Calculated properties

* a Ge dangling bond (backed by two Ge and one Si) with B in place of the Ge near the interface of SiO2 on relaxed Si0.25Ge0.75(001), 0.5 Å into the Si0.25Ge0.75 from interface 2: HISS (remark: one site in one model; one charge is only metastable; the same calculation in HSE06 missed its lab check) thermodynamic charge transition level ε(+2/+1) referenced to the Si0.25Ge0.75 valence band maximum -0.29 eV, thermodynamic charge transition level ε(+2/0) referenced to the Si0.25Ge0.75 valence band maximum -1.45 eV, thermodynamic charge transition level ε(+1/0) referenced to the Si0.25Ge0.75 valence band maximum -2.62 eV